crystal & space group & functional & volume per atom [A^3/atom] \\
\hline
B2NAs & P-4m2 & r²SCAN & 10 \\